Calculated properties

* AgSSbSe [R3m]: PET-OMAD-S (machine-learned potential) energy of formation -0.2 eV/atom
* At$_{2}$Sn [P6$_{3}$mc]: r2SCAN+rVV10 energy of formation -0.6 eV/atom
* ZrNiSi3 [Cmmm]: PET-OMat-S (machine-learned potential) energy of formation -0.6 eV/atom
* TiHfTaSe6 [P3m1]: PET-OMat-S (machine-learned potential) (remark: doubtful: it includes the strain energy of another functional's geometry) energy of formation -1.1 eV/atom
* Pd$_{2}$Y$_{3}$Zn$_{4}$ [C2/m]: LDA (remark: doubtful: it includes the strain energy of another functional's geometry) energy of formation -0.6 eV/atom
* 2H-TaTe$_{2}$: optB88-vdW energy of formation -0.3 eV/atom
* HfSi [Fm-3m]: r²SCAN energy of formation -0.6 eV/atom; vs experiment: HfSi (Pnma): formation enthalpy -34 kcal/mol (298 K, listed as formation energy)
* AgNi$_{5}$Se [P4/mmm]: SevenNet-0 (machine-learned potential) energy of formation 0.1 eV/atom
* CuSb$_{2}$Te$_{4}$ [P3m1]: HSE (remark: doubtful: it includes the strain energy of another functional's geometry) energy of formation 0.1 eV/atom
* AsGa$_{2}$In$_{3}$Sb$_{4}$ [Imm2]: rev-vdW-DF2 (remark: doubtful: it includes the strain energy of another functional's geometry) energy of formation -0.1 eV/atom
* HfHgNi$_{4}$ [F-43m]: SevenNet-l3i5 (machine-learned potential) energy of formation -0.3 eV/atom
* MoSe$_{10}$Ta$_{4}$ [Cm]: r2SCAN+D3(BJ) energy of formation -0.9 eV/atom